Task: estimate the r²SCAN result for calcium peroxide (space group #33).
Answer: E(VB) − E(VB−1) 0.00 eV

Task: estimate the r²SCAN result for Ca₂Ni₃Cu₄ (space group #69).
Answer: V/N 14.6 Å³/atom

Task: estimate the r²SCAN result for Ca₂La₃Pd₄ (space group #14).
Answer: Ca 3d partial density of states at the Fermi level per eV per Ca atom 0.28, La 5d partial density of states at the Fermi level per eV per La atom 1.03, La 4f partial density of states at the Fermi level per eV per La atom 0.085 and Pd 4d partial density of states at the Fermi level per eV per Pd atom 0.10

Q: What does HSE06 give for Li2UTi2S6 (space group C2/m)?
A: The calculated Eg^dir is 1.04 eV.

Q: What does r²SCAN give for SrPdIn₂Sn (space group #107)?
A: The reflectance at 450 nm is 60 %, the reflectance at 550 nm is 60 %, the reflectance at 633 nm is 60 % and the reflectance at 650 nm is 58 %.

Q: What does r²SCAN give for Na₄CeIn₃S₈ (space group #166)?
A: The average net Bader charge per Na atom is 0.86 e, the average net Bader charge per Ce atom is 1.89 e, the average net Bader charge per In atom is 1.44 e and the average net Bader charge per S atom is -1.21 e.

Task: estimate the r²SCAN shifted to the HSE06 gap result for dibarium trisilicate (space group #4).
Answer: photon energy at which the direct absorption coefficient reaches 1 μm⁻¹ 6.94 eV, calculated absorption onset energy minus bandgap 0.66 eV, photon energy at which the direct absorption coefficient reaches 10 μm⁻¹ 7.80 eV, α at 589 nm (direct transitions only) 0.00 per μm and ideal solar cell efficiency η (thickness L = 0.5 μm, direct absorption) 0.0 %

Q: What does r²SCAN+rVV10 give for LaAgSe₂ (space group #9)?
A: The V/N is 27.7 Å³/atom.